Simulation summary

According to PET-OMat-S (machine-learned potential), Al3InCu2 in Fmm2, #42 (shear strain of +2.25% between the [001] and [010] directions) has a strain energy of 0.513 meV atom⁻¹ and a shear stress τ of 0.481 GPa.
According to PBEsol, B20 RuGe in P213, #198 has an average volume per atom of 14.1 Å³ per atom.
At the LAK level, BeZnSe2 in P3m1 shows a computed band gap Eg of 3.30 eV.
According to r2SCAN, CaF2-type Al2Pt (remark: without LO-TO splitting) has a highest-frequency Γ mode without LO–TO splitting of 295 cm⁻¹.
According to GFN1-xTB (tight binding), Mo2S3Se in P3m1 (+1.5% uniaxial strain along [1-100]) (remark: doubtful: it relaxed to a cell whose proportions differ from the given one's by over 8%) has a strain energy of 1.632 meV atom⁻¹ and a uniaxial normal stress (compression negative) of 1.867 GPa.
According to PET-OMat-S (machine-learned potential), TaBiSe4 in Cm, #8 has a softest optical mode frequency at q = 0 (negative if unstable) of 32.14 cm⁻¹.
At the PBE level, InScO3 in R32, #155 (remark: without LO-TO splitting) shows a highest-frequency Γ mode without LO–TO splitting of 592 cm⁻¹.
At the r2SCAN level, NbTa2N3 in Imm2, #44 (-1.2% (001) biaxial strain) shows an average volume per atom of 11.3 Å³ per atom.
According to LDA, Ni6CoMn in P4/mmm, #123 (-1.6% (001) biaxial strain) has a N(E) within ~0.2 eV of EF of 1.263 states/eV per atom, an electron spin polarization in an energy window around EF of -54.18 % and a highest spin magnetic moment among all atomic sites of 3.113 μB.
At the PET-OMat-S (machine-learned potential) level, Sc5B2N7 in R3m shows a formation enthalpy of -1.02 eV per atom.
At the PBE level, BaCaTi2O6 in Amm2 (remark: doubtful: it includes the strain energy of another functional's geometry) shows a formation enthalpy of -3.06 eV per atom.
At the PET-OMat-S (machine-learned potential) level, HfFe2BaO6 in P4/mmm, #123 shows a softest optical mode frequency at q = 0 (negative if unstable) of -239.5 cm⁻¹.
At the MACE-MPA-0 (machine-learned potential) level, GaBPSb in R3m shows a formation enthalpy of 0.01 eV per atom.
According to r²SCAN+D3(BJ), In3Mg in Pm-3m, #221 (remark: doubtful) has an average Fermi velocity of 13.74 10⁵ m/s.
At the LDA level, WNbCN in Pmn21, #31 shows an average volume per atom of 10.3 Å³ per atom.
At the LDA level, MoWGeSi3 in Amm2, #38 (-2.25% strain along the [010] axis, no transverse cell relaxation) (remark: doubtful) shows a N(E) within ~0.2 eV of EF of 0.118 states/eV per atom.